Computed values

Sc4InSeS2 (P2/m, no. 10) by vdW-DF2 => E_form -1.39 eV atom⁻¹
Mg2Pb3SnS6 (P3m1) by HSE06 hybrid DFT (remark: doubtful: it includes the strain energy of another functional's geometry) => E_form -0.78 eV atom⁻¹
Y3PbB (Pm-3m, no. 221) by DFT (PBEsol) => E_form -0.47 eV atom⁻¹
Pd2AuMg (P42/mmc) by PET-OMat-S (machine-learned potential) => E_form -0.49 eV atom⁻¹
MnMo5 (Cmmm) by PET-OMat-S (machine-learned potential) (remark: not the ground state) => E_form 0.08 eV atom⁻¹
W2RuCo (P4/mmm, no. 123) by DFT (PBEsol) => E_form 0.04 eV atom⁻¹
NiPdSi (P4/nmm, no. 129) by r2SCAN meta-GGA => E_form -0.65 eV atom⁻¹
BaCu2P2 (I4/mmm, no. 139) by DFT (PBEsol) => E_form -0.57 eV atom⁻¹
Pd2Li13 (P-1, no. 2) by DFT (PBEsol) => E_form -0.13 eV atom⁻¹
NbCo3Ge2 (P4/mmm, no. 123) by WC (remark: doubtful: it includes the strain energy of another functional's geometry) => E_form -0.18 eV atom⁻¹
Ga4AlAs3Sb2 (Imm2) by HSE06 hybrid DFT => E_form -0.39 eV atom⁻¹
Ti3MoSe8 (P-3m1) by r2SCAN+rVV10 => E_form -1.09 eV atom⁻¹